DFT results

Boltzmann transport at a constant relaxation time (r2SCAN's bands fitted to HSE06's, with spin-orbit coupling) run on Rb2Te3 (Pnma), temperature: 600, bands: hse06, doping: 19 finished: Seebeck coefficient with 10¹⁹ electrons per cm³ at 600 K from the bands alone = -446 μV/K, conductivity mass with 10¹⁹ electrons per cm³ at 600 K = 0.50 mₑ, complexity factor with 10¹⁹ electrons per cm³ at 600 K = 5.8, peak power factor with electrons at 600 K for 10 fs = 42.0 μW/(cm K²), peak power factor with electrons at 600 K for 10 fs along the best axis = 102.8 μW/(cm K²), ratio of the best axis's peak power factor with electrons at 600 K to the worst axis's at that doping = 323.2
Boltzmann transport at a constant relaxation time (r2SCAN's bands fitted to HSE06's, with spin-orbit coupling) run on Mg2Ge2As3P (C2), temperature: 600, bands: hse06, doping: 19 finished: Seebeck coefficient with 10¹⁹ electrons per cm³ at 600 K from the bands alone = -387 μV/K, conductivity mass with 10¹⁹ electrons per cm³ at 600 K = 0.34 mₑ, complexity factor with 10¹⁹ electrons per cm³ at 600 K = 5.0, peak power factor with electrons at 600 K for 10 fs = 66.4 μW/(cm K²), peak power factor with electrons at 600 K for 10 fs along the best axis = 70.2 μW/(cm K²), ratio of the best axis's peak power factor with electrons at 600 K to the worst axis's at that doping = 1.1
a constant relaxation time in r2SCAN with spin-orbit coupling run on KSn (I41/acd), temperature: 600, doping: 19 finished: Seebeck coefficient with 10¹⁹ electrons per cm³ at 600 K from the bands alone = -471 μV/K, Seebeck coefficient with 10¹⁹ holes per cm³ at 600 K from the bands alone = 382 μV/K
Boltzmann transport at a constant relaxation time (r2SCAN's bands fitted to HSE06's, without spin-orbit coupling) run on Ca6Sn2NF (Fm-3m), temperature: 600, bands: hse06, doping: 19 finished: Seebeck coefficient with 10¹⁹ electrons per cm³ at 600 K from the bands alone = -254 μV/K, conductivity mass with 10¹⁹ electrons per cm³ at 600 K = 0.19 mₑ, complexity factor with 10¹⁹ electrons per cm³ at 600 K = 2.5, peak power factor with electrons at 600 K for 10 fs = 12.5 μW/(cm K²), peak power factor with electrons at 600 K for 10 fs along the best axis = 12.5 μW/(cm K²), ratio of the best axis's peak power factor with electrons at 600 K to the worst axis's at that doping = 1.0
Boltzmann transport at a constant relaxation time (r2SCAN's bands fitted to HSE06's, with spin-orbit coupling) run on ottemannite tin sesquisulfide, temperature: 600, bands: hse06, doping: 19 finished: Seebeck coefficient with 10¹⁹ electrons per cm³ at 600 K from the bands alone = -470 μV/K, conductivity mass with 10¹⁹ electrons per cm³ at 600 K = 0.57 mₑ, complexity factor with 10¹⁹ electrons per cm³ at 600 K = 6.2, peak power factor with electrons at 600 K for 10 fs = 47.2 μW/(cm K²), peak power factor with electrons at 600 K for 10 fs along the best axis = 63.3 μW/(cm K²), ratio of the best axis's peak power factor with electrons at 600 K to the worst axis's at that doping = 2.9
Boltzmann transport at a constant relaxation time (r2SCAN's bands fitted to HSE06's, with spin-orbit coupling) run on chalcopyrite CuGaTe2 (I-42d), temperature: 600, bands: hse06, doping: 19 finished: Seebeck coefficient with 10¹⁹ electrons per cm³ at 600 K from the bands alone = -323 μV/K, conductivity mass with 10¹⁹ electrons per cm³ at 600 K = 0.27 mₑ, complexity factor with 10¹⁹ electrons per cm³ at 600 K = 3.5, peak power factor with electrons at 600 K for 10 fs = 42.1 μW/(cm K²), peak power factor with electrons at 600 K for 10 fs along the best axis = 47.5 μW/(cm K²), ratio of the best axis's peak power factor with electrons at 600 K to the worst axis's at that doping = 1.5
Boltzmann transport at a constant relaxation time (r2SCAN's bands fitted to HSE06's, with spin-orbit coupling) run on ordered SnTe0.25S0.75 (Pm), temperature: 600, bands: hse06, doping: 19 finished: Seebeck coefficient with 10¹⁹ electrons per cm³ at 600 K from the bands alone = -389 μV/K, conductivity mass with 10¹⁹ electrons per cm³ at 600 K = 0.55 mₑ, complexity factor with 10¹⁹ electrons per cm³ at 600 K = 2.5, peak power factor with electrons at 600 K for 10 fs = 29.9 μW/(cm K²), peak power factor with electrons at 600 K for 10 fs along the best axis = 56.3 μW/(cm K²), ratio of the best axis's peak power factor with electrons at 600 K to the worst axis's at that doping = 2.7
a constant relaxation time in r2SCAN with spin-orbit coupling run on KNbSe2 (P63/mmc), temperature: 600, doping: 19 finished: Seebeck coefficient with 10¹⁹ electrons per cm³ at 600 K from the bands alone = -534 μV/K, Seebeck coefficient with 10¹⁹ holes per cm³ at 600 K from the bands alone = 365 μV/K
Boltzmann transport at a constant relaxation time (r2SCAN's bands fitted to HSE06's, with spin-orbit coupling) run on RbSb (P212121), temperature: 600, bands: hse06, doping: 19 finished: Seebeck coefficient with 10¹⁹ electrons per cm³ at 600 K from the bands alone = -314 μV/K, conductivity mass with 10¹⁹ electrons per cm³ at 600 K = 0.53 mₑ, complexity factor with 10¹⁹ electrons per cm³ at 600 K = 1.1, peak power factor with electrons at 600 K for 10 fs = 9.7 μW/(cm K²), peak power factor with electrons at 600 K for 10 fs along the best axis = 23.9 μW/(cm K²), ratio of the best axis's peak power factor with electrons at 600 K to the worst axis's at that doping = 21.5
Boltzmann transport at a constant relaxation time (r2SCAN's bands fitted to HSE06's, with spin-orbit coupling) run on Sr3P4 (Fdd2), temperature: 600, bands: hse06, doping: 19 finished: Seebeck coefficient with 10¹⁹ electrons per cm³ at 600 K from the bands alone = -449 μV/K, conductivity mass with 10¹⁹ electrons per cm³ at 600 K = 0.80 mₑ, complexity factor with 10¹⁹ electrons per cm³ at 600 K = 2.9, peak power factor with electrons at 600 K for 10 fs = 29.8 μW/(cm K²), peak power factor with electrons at 600 K for 10 fs along the best axis = 44.5 μW/(cm K²), ratio of the best axis's peak power factor with electrons at 600 K to the worst axis's at that doping = 4.4